formula  system  theory  remark  result
thermal ALD of Ru on Ru(0001) from RuCp2, then O3  doses: 10 Pa for 2 s then 100 Pa for 10 s, with 5 s purges  a mean-field microkinetic model on r2SCAN+rVV10//rev-vdW-DF2 (worse than guessing on published processes)  this model missed its lab check; the model has no sink for the precursor's carbon, so any that stays limits growth  onset temperature of the ALD window in a scan from 50 to 400 °C 350 °C
thermal atomic layer deposition of rhodium on Rh(111) from rhodium acetylacetonate (Rh(acac)3) and N2H4  doses: 10 Pa for 2 s then 100 Pa for 10 s, with 5 s purges, acac: acetylacetonate  a mean-field microkinetic model on rev-vdW-DF2 (worse than guessing on published processes)  this model missed its lab check; the model has no sink for the precursor's carbon, so any that stays limits growth; the precursor may go on decomposing, so the real window may end far lower; the film may be impure  onset temperature of the ALD window in a scan from 50 to 400 °C 225 °C
Mo-on-Mo(110) thermal ALD with a Mo(C5H5)(allyl)(CO)2 dose ahead of each O2 dose  doses: 10 Pa for 2 s then 100 Pa for 10 s, with 5 s purges  a mean-field microkinetic model on rev-vdW-DF2 (worse than guessing on published processes)  this model missed its lab check; the precursor already loosens a ligand as it lands; the model has no sink for the precursor's carbon, so any that stays limits growth; saturation is unsure, as dense layers rebuild the surface; rests on which adsorbates are assumed to crowd each other; the precursor may go on decomposing, so the real window may end far lower; the film may be impure  onset temperature of the ALD window in a scan from 50 to 400 °C 375 °C
thermal ALD of Ir on Ir(111) from IrH(PF3)4, then O2  doses: 10 Pa for 2 s then 100 Pa for 10 s, with 5 s purges  a mean-field microkinetic model on r2SCAN+rVV10//rev-vdW-DF2 (worse than guessing on published processes)  this model missed its lab check  onset temperature of the ALD window in a scan from 50 to 400 °C 50 °C; top of the ALD temperature window over a 50 to 400 °C sweep 400 °C